Simulation summary

Task: estimate the hybrid DFT (HSE06) result for InAlO3 (#148).
Answer: calculated band gap 4.33 eV

Q: What does hybrid DFT (HSE06) give for NaCd2SbTe (P3m1)?
A: The calculated band gap is 0.65 eV.

Q: What does DFT (r2SCAN) give for PbCl2-type ThS2 (#62)?
A: The E_f is -2.30 eV/atom.
When it is measured, the formation enthalpy is -149.3 kcal/mol (298 K, emf).

Q: What does PBEsol, at 300 K with vibrations give for DyMg5CuAg3 (R3m)?
A: The PBEsol volume at 300 K including vibrational effects is 19.37 Å³/atom.

Q: What does r2SCAN+U give for HgCoO2 (P2/m)?
A: The average volume per atom is 14.2 Å³/atom.

Q: What does DFT (r2SCAN) give for Li2MgBr4 (#7)?
A: The E_f is -1.70 eV/atom.

Task: estimate the DFT (r2SCAN) result for Be2Zn (#227).
Answer: E_f 0.04 eV/atom

Q: What does r2SCAN, from the optical spectrum give for PtZnSn (#216) (wavelength: 633, thickness: 10)?
A: The free-carrier plasma frequency ωp is 8.10 eV.